Computed values

reaction Ru(hfac)2(CO)2* → Ru(hfac)2(CO)* + CO* on Ru(0001) precovered with 5.0 O per nm², 1.59 nm² cell, hfac: hexafluoroacetylacetonate | r2SCAN+rVV10//rev-vdW-DF2 (remark: the same calculation in rev-vdW-DF2 missed its lab check on clean surfaces' barriers) | activation energy from the adsorbed reactant 0.12 eV | transition-state destabilization relative to the clean surface, both energies referenced to the gas (positive = less stable) 0.93 eV
dissociation step Mo(NH3)(PF3)3(ad) → Mo(NH3)(PF3)2(ad) + PF3(ad) on β-Mo2N(001) with mixed Mo/N termination | RPBE//rev-vdW-DF2 (remark: a lower path, on which other bonds change too, may exist; only an estimate, as no saddle converged) | activation energy from the adsorbed reactant 0.37 eV
the reaction HfCpN* → Hf(Cp)* + N* on Hf/N-terminated HfN(100) | RPBE//rev-vdW-DF2 | activation energy from the adsorbed reactant 2.49 eV
the reaction Ni(cyclo[C(CHCH3)CHCHCHCH])* → Ni* + cyclo[C(CHCH3)CHCHCHCH]* on Al-terminated Ni2Al3(10-11) | rev-vdW-DF2 (remark: this method missed its lab check; the surface itself rearranges) | activation energy from the adsorbed reactant 1.29 eV
the reaction H2* → 2 H* on Al/Sc-terminated Al3Sc(111) precovered with 8.6 CH3 per nm², 1.16 nm² cell | optB88-vdW//rev-vdW-DF2 (remark: the same calculation in rev-vdW-DF2 missed its lab check on clean surfaces' barriers) | activation energy from the adsorbed reactant 0.64 eV | reverse reaction barrier with respect to separately adsorbed products 1.29 eV | E_TS − E(gas-phase reactant) 0.55 eV
Si2H6(ads) → SiH3SiH2(ads) + H(ads) on acetylacetonate-covered Ir(211) (1.6 ligands/nm²), 1.82 nm² cell, acac: acetylacetonate | optB88-vdW//rev-vdW-DF2 (remark: the same calculation in rev-vdW-DF2 missed its lab check on clean surfaces' barriers; it may split as it lands; the layer has a lower arrangement that the search missed; the search may have missed a lower arrangement of the layer; the saddle is mainly another motion than the bond's breaking; a reactant or product has no intact minimum) | activation energy from the adsorbed reactant 0.05 eV
reaction Mo(CH2CHCH2)Cp(CO)2* → Mo(cyclo[CCHCHCHCH])(CH2CHCH2)(CO)2* + H* on Mo(110) precovered with 4.6 O per nm², 1.75 nm² cell | r2SCAN+rVV10//rev-vdW-DF2 (remark: the same calculation in rev-vdW-DF2 missed its lab check on clean surfaces' barriers; the barrier may be too high, as the path starts above the reactants' lowest state) | activation energy from the adsorbed reactant 1.55 eV | transition-state destabilization relative to the clean surface, both energies referenced to the gas (positive = less stable) 0.79 eV
CCN(ads) → CN(ads) + C(ads) on Pt(111) | optB88-vdW//rev-vdW-DF2 (remark: the same calculation in rev-vdW-DF2 missed its lab check) | activation energy from the adsorbed reactant 1.49 eV
the reaction HN(CH3)2* → N(CH3)2* + H* on Al/Cu-terminated θ-CuAl2(101) | RPBE//rev-vdW-DF2 | activation energy from the adsorbed reactant 1.12 eV | E_TS − E(gas-phase reactant) 0.66 eV
SiI2CH3* dissociation to SiICH3* and I* on Mo/Si-terminated t-MoSi2(110) | rev-vdW-DF2 (remark: this method missed its lab check; further bonds break past the saddle; the top lies below the separated reactants or products) | activation energy from the adsorbed reactant 0.12 eV
dissociation of adsorbed CCCHO into adsorbed CCCO and H on Rh(100) | optB88-vdW//rev-vdW-DF2 (remark: the same calculation in rev-vdW-DF2 missed its lab check) | activation energy from the adsorbed reactant 0.98 eV
reaction Ru(EtCp)2* → Ru(EtCp)* + (EtCp)* on Al-terminated RuAl(100) precovered with 1.9 CH3CH(CH2)CH3 per nm², 1.61 nm² cell | optB88-vdW//rev-vdW-DF2 (remark: the same calculation in rev-vdW-DF2 missed its lab check on clean surfaces' barriers; the path may rise further; only an estimate, as no saddle converged) | activation energy from the adsorbed reactant 2.54 eV | E_TS − E(gas-phase reactant) 1.14 eV
the reaction SiH2Cl2* → SiHCl2* + H* on Si-terminated PtSi(011) (axes b < a < c) precovered with 6.3 Cl per nm², 1.58 nm² cell | optB88-vdW//rev-vdW-DF2 (remark: the same calculation in rev-vdW-DF2 missed its lab check on clean surfaces' barriers; the surface itself rearranges) | activation energy from the adsorbed reactant 1.04 eV | reverse reaction barrier with respect to separately adsorbed products 0.84 eV | E_TS − E(gas-phase reactant) 0.62 eV
the reaction H2* → 2 H* on Ni-terminated δ-Ni2Si(100) (axes b < a < c) precovered with 2.9 PF3 per nm², 1.05 nm² cell | rev-vdW-DF2 (remark: this method missed its lab check on clean surfaces' barriers) | activation energy from the adsorbed reactant 0.40 eV | reverse reaction barrier with respect to separately adsorbed products 0.43 eV | E_TS − E(gas-phase reactant) -0.21 eV | transition-state destabilization relative to the clean surface, both energies referenced to the gas (positive = less stable) -0.07 eV
the reaction Ni(EtCp)2* → Ni(EtCp)* + (EtCp)* on Al/Ni-terminated NiAl(110) precovered with 12.2 Al per nm², 1.64 nm² cell | rev-vdW-DF2 (remark: this method missed its lab check on clean surfaces' barriers; DFT didn't follow the whole path) | activation energy from the adsorbed reactant 0.84 eV | E_TS − E(gas-phase reactant) -0.76 eV
reaction Ti(C6H6)2* → Ti(cyclo[CCHCHCHCHCH])(C6H6)* + H* on Si-terminated C54-TiSi2(111) precovered with 1.7 C6H6 per nm², 1.82 nm² cell | r2SCAN+rVV10//rev-vdW-DF2 (remark: the same calculation in rev-vdW-DF2 missed its lab check on clean surfaces' barriers; the barrier may be too low, as DFT didn't follow the whole path) | activation energy from the adsorbed reactant 0.58 eV
reaction Al(C2H5)(hfac)* → Al(C2H5)* + hfac* on Al/Cu-terminated η2-CuAl(001) (axes b < c < a), hfac: hexafluoroacetylacetonate | RPBE//rev-vdW-DF2 (remark: only an estimate, as no saddle converged; further bonds break past the saddle) | activation energy from the adsorbed reactant 1.83 eV
reaction Co(iPr-amd)2* → Co(CH3CH(CH3)NC(CH2)NCH(CH3)CH3)(iPr-amd)* + H* on Co/Si-terminated CoSi2(110), iPr-amd: N,N'-diisopropylacetamidinate | RPBE//rev-vdW-DF2 (remark: may be bound too weakly, as this method favours another spin; the barrier may be far too high, as the path may not begin at the reactant's lowest pose; the reactant is unbound in this method, so this means little) | activation energy from the adsorbed reactant 0.80 eV
Si2H6* → 2 SiH3* on Si-terminated NiSi2(111) with 15.6 nm⁻² of preadsorbed Ni, 1.15 nm² cell | r2SCAN+rVV10//rev-vdW-DF2 (remark: the same calculation in rev-vdW-DF2 missed its lab check on clean surfaces' barriers; the surface itself rearranges; an adsorbate has partly split) | activation energy from the adsorbed reactant 0.40 eV
reaction NH2* → NH* + H* on Ru/Si-terminated CsCl-type RuSi(110) precovered with 14.4 Si per nm², 0.97 nm² cell | rev-vdW-DF2 (remark: this method missed its lab check on clean surfaces' barriers; the surface itself rearranges) | activation energy from the adsorbed reactant 0.63 eV | reverse reaction barrier with respect to separately adsorbed products 0.92 eV